Calculated properties

crystal, space group, functional, ΔEf [eV atom⁻¹]
Li₃OCl, "Pm-3m, no. 221", r²SCAN, -1.99
Ta-Ni compound TaNi₅, "Cmmm, no. 65", r²SCAN, -0.20
ScSbO₄, "Cmmm, no. 65", r²SCAN+rVV10, -2.62
Ga31O45(BO3), P1, r²SCANh, -2.03
In₇BSe₂₀, "Cm, no. 8", r²SCAN+rVV10, -0.37
Li-Y-Ga compound LiY₃Ga₂, "P-3m1, no. 164", r²SCAN, -0.49
CeRhSi₂ (cerium rhodium silicide), "Cmcm, no. 63", r²SCAN, -0.98
Tb-Mg-In compound Tb₃MgIn₂, "P-3m1, no. 164", r²SCAN+rVV10, -0.50
Ag₂HgSnSeS₃, "P1, no. 1", HSE, -0.33
Bi₃In₅O₁₂ (bismuth indium oxide), "Ia-3d, no. 230", r²SCAN, -1.52
NaIrSe₂ (sodium iridium selenide), "R-3m, no. 166", r²SCAN+rVV10, -0.70
Fe-Co compound FeCo₄, "I4/m, no. 87", r²SCAN, -0.08